DFT results

crystal & space group & case & method & remark & net magnetic moment [μB/atom] & measured \\
\hline
Ru₃Fe₂AlO₉ & #65 & - & DFT (PBEsol) & not the ground state; doubtful & 0.6 & - \\
Ti₂CoAl & #123 & - & DFT (PBE) & - & 0.1 & - \\
rock-salt ferrous oxide & - & - & DFT (PBEsol) & - & 2.0 & - \\
Cs₂AgCr₃F₁₂ & #166 & - & PBE+U & - & 0.5 & - \\
iron arsenide & #194 & - & DFT (PBE) & - & 0.4 & - \\
CoMg2 & P-3m1 & on the lattice of CoAl2 & DFT (PBE) & - & 0.3 & - \\
MnCoPtNi₅ & #47 & - & optB88-vdW & - & 1.0 & - \\
PtNi₃ & #47 & uniaxial strain ε = +1.6% along [010] & DFT-LDA & - & 0.5 & unstrained Ni0.75Pt0.25 (alloy): saturation moment per atom = 0.44 μB \\
MnZnSb2O7 & C2 & - & HSEsol & - & 0.5 & - \\
LiAgSbNi3O8 & R3m & - & DFT (PBE) & - & 0.2 & - \\
Sr2PbMnO6 & P-3m1 & - & PBE0 & not the ground state & 0.3 & - \\
ZnNiSi₂O₆ & #15 & - & DFT (PBE) & - & 0.2 & - \\
NaFeTiF₆ & #150 & - & PBE+U & - & 0.3 & - \\
Sb2RuAlO6 & C2/m & - & DFT (PBE) & - & 0.1 & - \\
SmCo₂Ge₂ & #139 & - & DFT (PBEsol) & - & 1.2 & - \\
LaVZn₂ & #123 & with the lattice vectors of LaMnZn₂ & WC & - & 0.4 & - \\